Q: What does MACE-MPA-0 (machine-learned potential) give for tetragonal Ta$_{4}$W$_{5}$ (I4/mmm, No. 139)?
A: The stiffness matrix element C44 is 92.84 GPa, the polycrystalline Poisson's ratio ν (Hill average) is 0.345, the speed of sound (longitudinal, polycrystalline) is 5.046 km/s, the transverse sound velocity v$_{t}$ of the polycrystalline aggregate is 2.454 km/s and the Debye temperature Θ$_{D}$ from the average sound velocity is 319.7 K.

Q: What does DFT-r2SCAN give for tetragonal AlB$_{4}$N$_{5}$ (I$\bar{4}$m2, No. 119) (-0.5% equibiaxial strain in (100))?
A: The calculated electronic band gap is 3.87 eV.